Sn at the Σ5 symmetric tilt grain boundary on the (310) plane with [001] tilt axis in fcc Au, preferred segregation site, areal solute density 1/0.54 nm⁻²
functional: r²SCAN
shortest Sn-Au distance from the solute: 2.85 Å
Bader charge of the Sn solute: 0.90 e
Voronoi volume of the Sn solute: 20.9 Å³